| Formula | Space group | Method | Optical reflectivity R at 450 nm [%] | Optical reflectivity R at 550 nm [%] | Optical reflectivity R at 633 nm [%] | Optical reflectivity R at 650 nm [%] |
|---|---|---|---|---|---|---|
| Nb2C | #164 | r²SCAN | 50 | 52 | 54 | 54 |
| Pd5NiMn2 | #139 | r²SCAN | 62 | 57 | 53 | 53 |
| In9La2Sr | #123 | r²SCAN | 72 | 77 | 77 | 77 |
| Au2RhNi | #99 | r²SCAN | 63 | 70 | 70 | 70 |
| Cu2ScLaSi2 | #164 | r²SCAN | 42 | 51 | 46 | 45 |
| Nb2RhTe6 | C2/m | r2SCAN+rVV10 | 41 | 39 | 40 | 41 |
| CePb2K3Se6 | #12 | r2SCAN+rVV10 | 22 | 16 | 24 | 25 |
| In2Pd4La3 | #12 | r²SCAN | 40 | 47 | 55 | 56 |
| AlCuFeTi | #216 | r²SCAN | 48 | 46 | 47 | 48 |
| PtIr2RuLa6 | #146 | r²SCAN | 49 | 47 | 47 | 47 |
| Sc6GeTe5 | C2/m | r²SCAN | 31 | 32 | 28 | 27 |
| Zn2Pt2MgLa | #164 | r²SCAN | 43 | 61 | 64 | 63 |
| Pd3RhY2Ge4 | #115 | r²SCAN | 47 | 51 | 57 | 58 |
| ScNi4Si | Cmmm | r²SCAN | 52 | 58 | 61 | 62 |
| Ti3MnCo4 | R-3m | r²SCAN | 56 | 54 | 51 | 50 |
| ordered AgGa0.5Al1.5 | #194 | r²SCAN | 79 | 83 | 84 | 84 |
| GaMgY | #194 | r²SCAN | 59 | 57 | 55 | 55 |
| Y2Ni2Zn3 | C2/m | r²SCAN | 53 | 53 | 56 | 57 |
| Zn4Pd2Sr3 | #12 | r²SCAN | 55 | 62 | 61 | 61 |
| ordered Ba0.5Ca0.5GaSi | #194 | r²SCAN | 38 | 46 | 42 | 39 |
| CaY3Ag4 | P4/mmm | r²SCAN | 37 | 38 | 49 | 56 |
| Sc4As3Se | Cmmm | r²SCAN | 39 | 36 | 35 | 35 |
| Ni9TiGe2 | #123 | r²SCAN | 58 | 62 | 66 | 68 |
| ordered Ba0.8Sr0.2Zn | #123 | r²SCAN | 66 | 59 | 55 | 54 |